Simulation summary

## adsorbate-free Cu (111) facet, C atom (in CH3; bonded to 3 H, and to 3 Cu of the surface) of the adsorbed product of the step AlMe3 → AlMe2* + Me*, surface coverage 1.14 nm⁻²
r2SCAN ΔSCF on r2SCAN+rVV10 geometries results
remark: its lab check passed, but had no case like this; the product may have lower forms
C 1s BE (vs. EF, one-point calibration to experiment): 283.60 eV

## α-cristobalite SiO2(101) with 4.9 single silanols per nm², C atom (in C8H19HfN2O2; bonded to 2 H, N and C; one of 2 alike) of the adsorbed product of the step O-Hf(NEtMe)3* + AcOH → O-Hf(NEtMe)2(OAc)* + HNEtMe (earlier: Hf(NEtMe)4 binds at O-H and loses NEtMe as HNEtMe), coverage 0.61 per nm²
r2SCAN ΔSCF on r2SCAN+rVV10 geometries results
remark: its lab check passed, but had no case like this; the product may have lower forms
C 1s BE (vs. E_vac of the adsorbate-free surface, one-point calibration to experiment): 290.56 eV

## hydroxylated h-La2O3(0001) with 10.0 OH nm⁻², C atom (in C2H6AlO; bonded to 2 H, C and Al) of the adsorbed product of the step O-AlEt2* + H2O → O-AlEt(OH)* + C2H6 (earlier: AlEt3 monomer binds at O-H and loses Et as C2H6), surface coverage 0.83 nm⁻²
HSE06 ΔSCF on r2SCAN+rVV10 geometries results
remark: its lab check passed, but had no case like this; one of several forms of this termination; the surface is metastable, as it has a lower form; the product may have lower forms; a little less sure, as it converged slowly
C 1s BE (vs. E_vac of the adsorbate-free surface, one-point calibration to experiment): 287.91 eV

## p(2×2)-O/Ir(111) (0.25 ML, fcc hollow), C atom (bonded to 3 H and N) of intact adsorbed MeNH2, surface coverage 0.98 nm⁻²
r2SCAN ΔSCF on r2SCAN+rVV10 geometries results
remark: its lab check passed, but had no case like this
C 1s BE (vs. EF, one-point calibration to experiment): 285.49 eV

## (0001) face of beta-Si3N4 bearing 6.0 NH2 and 6.0 NH species per square nanometre, C atom (in a molecule with no bond to the surface; bonded to 2 O and C) of intact adsorbed EtCOOH, surface coverage 0.67 nm⁻²
r2SCAN ΔSCF on r2SCAN+rVV10 geometries results
remark: its lab check passed, but had no case like this; less sure, as electrons probably drifted into a level that the hole pulls down
C 1s BE (vs. E_vac of the adsorbate-free surface, one-point calibration to experiment): 292.69 eV

## clean (-111) face of ZrO2 in the monoclinic phase, C atom (in C3H5O2; bonded to 3 H and C) of reacted EtCOOH (split into C3H5O2 (on Zr) and H (on O)), surface coverage 0.75 nm⁻²
HSE06 ΔSCF on r2SCAN+rVV10 geometries results
remark: its lab check passed, but had no case like this; other products may be lower
C 1s BE (vs. E_vac of the adsorbate-free surface, one-point calibration to experiment): 290.11 eV

## amorphous HfO2 with 6.7 OH groups/nm², C atom (in a molecule with no bond to the surface; bonded to 3 H and Si; one of 6 alike) of intact adsorbed SiMe3(NHSiMe3), surface coverage 0.84 nm⁻²
HSE06 ΔSCF on r2SCAN+rVV10 geometries results
remark: its lab check passed, but had no case like this; one small patch, and a learned potential made the glass
C 1s BE (vs. E_vac of the adsorbate-free surface, one-point calibration to experiment): 288.80 eV

## GaN(10-10) with 1 ML of NH2 on Ga and 1 ML of H on N (1 ML = one per top-layer atom of that element), C atom (in C2H3O2, which has no bond to the surface; bonded to 2 O and C) of reacted acetic acid (split into C2H3O2 (with no bond to the surface) and H (on N)), surface coverage 1.01 nm⁻²
HSE06 ΔSCF on r2SCAN+rVV10 geometries results
remark: its lab check passed, but had no case like this; other products may be lower
C 1s BE (vs. E_vac of the adsorbate-free surface, one-point calibration to experiment): 292.29 eV

## bare wurtzite ZnO(10-10), C atom (in C5HF6O2; bonded to O and 2 C; one of 2 alike) of reacted hexafluoroacetylacetone (enol) (split into C5HF6O2 (on Zn) and H (on O)), coverage 0.75 per nm²
HSE06 ΔSCF on r2SCAN+rVV10 geometries results
remark: its lab check passed, but had no case like this; other products may be lower; less sure, as electrons probably drifted into a level that the hole pulls down
C 1s BE (vs. E_vac of the adsorbate-free surface, one-point calibration to experiment): 292.79 eV

## bare anatase TiO2(101), C atom (bonded to 2 H, C and Al, and to Ti of the surface) of intact adsorbed AlEt3, coverage 0.86 per nm²
HSE06 ΔSCF on r2SCAN+rVV10 geometries results
remark: its lab check passed, but had no case like this; at best metastable, as a reacted form is lower
C 1s BE (vs. E_vac of the adsorbate-free surface, one-point calibration to experiment): 288.83 eV

## adsorbate-free W (110) facet, C atom (bonded to H and 2 C, and to W of the surface; C-C 1.48 to 1.49 Å, C-surface W 2.22 Å) of intact adsorbed Mo(C6H6)2, surface coverage 0.88 nm⁻²
r2SCAN ΔSCF on r2SCAN+rVV10 geometries results
remark: its lab check passed, but had no case like this; partly dissociated, with a bond stretched by over 18%
C 1s BE (vs. EF, one-point calibration to experiment): 283.60 eV

## hydroxyl-terminated beta-Ga2O3 (010) surface carrying 5.8 OH/nm² at terminal sites and 5.8 OH/nm² at bridging sites, C atom (in C6H18N3Zr; bonded to 3 H and N; one of 6 alike) of the adsorbed product of the step O-H* + Zr(NMe2)4 → O-Zr(NMe2)3* + HNMe2, surface coverage 0.73 nm⁻²
HSE06 ΔSCF on r2SCAN+rVV10 geometries results
remark: its lab check passed, but had no case like this; the product may have lower forms
C 1s BE (vs. E_vac of the adsorbate-free surface, one-point calibration to experiment): 290.17 eV

## bare, distorted (100) surface of cubic TaN, C atom (bonded to 2 O, and to N and 2 Ta of the surface) of intact adsorbed CO2, surface coverage 0.65 nm⁻²
RPBE ΔSCF on r2SCAN+rVV10 geometries results
remark: its lab check passed, but had no case like this; the thin slab distorts; the surface is metastable, as it has a lower form; the slab is probably too thin, so it may be 0.4 eV off; a bond of the surface opens
C 1s BE (vs. EF, one-point calibration to experiment): 286.93 eV

## adsorbate-free Ta (110) facet, C atom (in C4H12NSi; bonded to 3 H and N; one of 2 alike) of reacted SiMe2(NMe2)2 (split into C4H12NSi (on Ta), C2H5N (on Ta) and H (on Ta)), surface coverage 0.81 nm⁻²
r2SCAN ΔSCF on r2SCAN+rVV10 geometries results
remark: its lab check passed, but had no case like this; other products may be lower
C 1s BE (vs. EF, one-point calibration to experiment): 285.65 eV

## H:Si0.5Ge0.5(100)-(2×1) with both atoms of every dimer singly H-terminated, C atom (in C4H10AlO; bonded to 3 H and Al) of the adsorbed product of the step Si-H* + AlMe2(OiPr) → Si-AlMe(OiPr)* + CH4, surface coverage 0.82 nm⁻²
HSE06 ΔSCF on r2SCAN+rVV10 geometries results
remark: its lab check passed, but had no case like this; one random arrangement of the alloy; the product may have lower forms
C 1s BE (vs. E_vac of the adsorbate-free surface, one-point calibration to experiment): 288.33 eV

## adsorbate-free Co (0001) facet, C atom (bonded to 3 H and C; one of 3 alike) of intact adsorbed tBuCOOH, surface coverage 1.19 nm⁻²
PBEsol ΔSCF on r2SCAN+rVV10 geometries results
remark: its lab check passed, but had no case like this; the hole is probably overscreened in this small cell; a charge-transfer final state, so the main line may lie higher
C 1s BE (vs. EF, one-point calibration to experiment): 285.82 eV

## Ru(0001), with a quarter layer of O in hcp hollows (2×2), C atom (bonded to 3 H and C) of intact adsorbed Si(nPr)(OMe)3, coverage 0.57 per nm²
RPBE ΔSCF on r2SCAN+rVV10 geometries results
remark: its lab check passed, but had no case like this
C 1s BE (vs. EF, one-point calibration to experiment): 284.60 eV

## amorphous Si2N2O surface bearing 1.7 NH2, 3.4 OH and 3.4 NH nm⁻², C atom (bonded to 2 H and 2 C; one of 2 alike) of intact adsorbed butanal, surface coverage 0.85 nm⁻²
PBEsol ΔSCF on r2SCAN+rVV10 geometries results
remark: its lab check passed, but had no case like this; one small patch, and a learned potential made the glass; the surface is metastable, as it has a lower form
C 1s BE (vs. E_vac of the adsorbate-free surface, one-point calibration to experiment): 290.08 eV

## bare 4H-SiC(11-20), C atom (bonded to H and 2 C, and to C of the surface) of intact adsorbed aniline, surface coverage 0.93 nm⁻²
r2SCAN ΔSCF on r2SCAN+rVV10 geometries results
C 1s BE (vs. E_vac of the adsorbate-free surface, one-point calibration to experiment): 290.71 eV
binding energy offset of the carbon 1s photoemission peak from the substrate's own peak: 2.91 eV
C 1s core-level shift excluding final-state screening, relative to the same line of the substrate: 2.25 eV
final-state contribution to the C 1s core-level shift relative to the substrate peak: 0.66 eV

## TiN(100) (clean surface), C atom (in C9H24N3Zr; bonded to 2 H, N and C; C-N 1.45 Å, C-C 1.53 Å; one of 2 alike) of the adsorbed product of the step Zr(NEtMe)4 → Zr(NEtMe)3* + NEtMe*, surface coverage 0.86 nm⁻²
PBEsol ΔSCF on r2SCAN+rVV10 geometries results
remark: its lab check passed, but had no case like this; the product may have lower forms; the hole is probably overscreened in this small cell
C 1s BE (vs. EF, one-point calibration to experiment): 286.45 eV

## hydroxyl-covered (0001) face of alpha-Al2O3 bearing 15.3 bridged OH groups per square nanometre, C atom (bonded to 3 C; 3.8 Å above the adsorbate-free surface's top heavy atom) of intact adsorbed Mg(EtCp)2, surface coverage 0.73 nm⁻²
HSE06 ΔSCF on r2SCAN+rVV10 geometries results
remark: its lab check passed, but had no case like this; partly dissociated, with a bond stretched by over 18%
C 1s BE (vs. E_vac of the adsorbate-free surface, one-point calibration to experiment): 286.72 eV

## clean Ge(100)-p(2×2) with buckled dimers, C atom (in C2H6N; bonded to 3 H and N; one of 2 alike) of the adsorbed product of the step Ti(NMe2)4 → Ti(NMe2)3* + NMe2*, surface coverage 0.78 nm⁻²
HSE06 ΔSCF on r2SCAN+rVV10 geometries results
remark: its lab check passed, but had no case like this; the product may have lower forms
C 1s BE (vs. E_vac of the adsorbate-free surface, one-point calibration to experiment): 289.95 eV

## bixbyite (Ia-3) Y2O3 with a hydroxylated (111) face carrying bridging OH at an areal density of 3.1 nm⁻², C atom (in C2H5Zn; bonded to 3 H and C) of the adsorbed product of the step O-H* + ZnEt2 → O-ZnEt* + C2H6, surface coverage 0.52 nm⁻²
HSE06 ΔSCF on r2SCAN+rVV10 geometries results
remark: its lab check passed, but had no case like this; the product may have lower forms
C 1s BE (vs. E_vac of the adsorbate-free surface, one-point calibration to experiment): 288.95 eV

## adsorbate-free Ni (111) facet, C atom (in C6H18N3Ti; bonded to 3 H and N; one of 6 alike) of the adsorbed product of the step Ti(NMe2)4 → Ti(NMe2)3* + NMe2*, surface coverage 1.20 nm⁻²
r2SCAN ΔSCF on r2SCAN+rVV10 geometries results
remark: its lab check passed, but had no case like this; the product may have lower forms; the hole is probably overscreened in this small cell; a charge-transfer final state, so the main line may lie higher
C 1s BE (vs. EF, one-point calibration to experiment): 286.07 eV

## amorphous InGaZnO4 with 6.9 OH groups/nm², C atom (in C6H16N2Zr; bonded to 2 H, N and C; one of 2 alike) of the adsorbed product of the step O-H* + O-Zr(NEtMe)3* → (O)2Zr(NEtMe)2* + HNEtMe (earlier: Zr(NEtMe)4 binds at O-H and loses NEtMe as HNEtMe), surface coverage 0.86 nm⁻²
HSE06 ΔSCF on r2SCAN+rVV10 geometries results
remark: its lab check passed, but had no case like this; one small patch, and a learned potential made the glass; the surface is metastable, as it has a lower form; the product may have lower forms
C 1s BE (vs. E_vac of the adsorbate-free surface, one-point calibration to experiment): 290.34 eV

## Si(100)-(2×1), with one F on each dimer atom, C atom (bonded to 3 H and N; C-N 1.45 Å; one of 6 alike) of intact adsorbed Sn(NMe2)4, coverage 0.85 per nm²
r2SCAN ΔSCF on r2SCAN+rVV10 geometries results
remark: its lab check passed, but had no case like this; at best metastable, as a reacted form is lower
C 1s BE (vs. E_vac of the adsorbate-free surface, one-point calibration to experiment): 291.89 eV

## 0.5 ML O(3-fold hollow)/Mo(110)-(2×1), C atom (in C12H27HfO3; bonded to 3 H and C; one of 9 alike) of reacted Hf(OtBu)4 (split into C12H27HfO3 (on O) and C4H9O (on Mo)), surface coverage 0.55 nm⁻²
RPBE ΔSCF on r2SCAN+rVV10 geometries results
remark: its lab check passed, but had no case like this; other products may be lower
C 1s BE (vs. EF, one-point calibration to experiment): 284.69 eV

## hydroxyl-terminated MgO(111) with 13.1 bridging OH groups per square nanometer, C atom (bonded to 2 H, C and Zn; one of 2 alike) of intact adsorbed ZnEt2, surface coverage 1.09 nm⁻²
HSE06 ΔSCF on r2SCAN+rVV10 geometries results
remark: its lab check passed, but had no case like this
C 1s BE (vs. E_vac of the adsorbate-free surface, one-point calibration to experiment): 286.75 eV

## hydroxylated bixbyite In2O3(111), with 3.4 bridging OH per nm², C atom (in C5H5Mg; bonded to H, 2 C and Mg; one of 5 alike) of the adsorbed product of the step O-H* + MgCp2 → O-Mg(C5H5)* + CpH, coverage 0.56 per nm²
PBEsol ΔSCF on r2SCAN+rVV10 geometries results
remark: its lab check passed, but had no case like this; the product may have lower forms
C 1s BE (vs. E_vac of the adsorbate-free surface, one-point calibration to experiment): 288.61 eV

## adsorbate-free Pt (111) facet, C atom (in CH3In; bonded to 3 H and In) of reacted InMe3 (split into CH3In (on Pt) and 2 × CH3 (on Pt)), surface coverage 0.94 nm⁻²
PBEsol ΔSCF on r2SCAN+rVV10 geometries results
remark: its lab check passed, but had no case like this; other products may be lower; a charge-transfer final state, so the main line may lie higher
C 1s BE (vs. EF, one-point calibration to experiment): 283.71 eV

## Cu2O(111) (clean surface), C atom (bonded to 3 H and Si; one of 3 alike) of intact adsorbed SiMe3Cl, surface coverage 0.81 nm⁻²
PBEsol ΔSCF on r2SCAN+rVV10 geometries results
remark: its lab check passed, but had no case like this; another termination may be more stable; the surface is metastable, as it has a lower form; includes a rearrangement of the slab; at best metastable, as a reacted form is lower
C 1s BE (vs. E_vac of the adsorbate-free surface, one-point calibration to experiment): 289.77 eV

## clean (001) face of TiSi2 in the C54 structure, C atom (in C9H17N2Zr; bonded to 3 H and N; one of 4 alike) of reacted ZrCp(NMe2)3 (split into C9H17N2Zr (on Si and Ti) and C2H6N (on Ti)), surface coverage 0.64 nm⁻²
PBEsol ΔSCF on r2SCAN+rVV10 geometries results
remark: its lab check passed, but had no case like this; the thin slab distorts; the surface is metastable, as it has a lower form; other products may be lower
C 1s BE (vs. EF, one-point calibration to experiment): 285.46 eV